crystal & case & method & remark & quadrupole coupling C_Q of ²H [MHz] & field-gradient asymmetry η \\
\hline
amorphous oxide of In and Ga in the atomic ratio 2:1 & H atom (of a hydroxyl; nearest O at 0.967 and 2.19 Å; its O has In at 2.15 Å (which has 5 O), In at 2.30 Å (7 O), In at 2.56 Å (7 O)) at interstitial H (charge -1; as a hydroxyl; nearest metals In at 2.6 Å, In at 2.6 Å, Ga at 2.8 Å, Ga at 2.9 Å and In at 2.9 Å) & LAK on r2SCAN geometries & such values missed their lab check, which had only other elements; a learned potential made the glass; it may ionize in a larger cell; metals trap two of the electrons, and in HSE06 such forms are almost never as stable as charge +1; includes a lasting rearrangement of the glass & 0.294 & 0.04 \\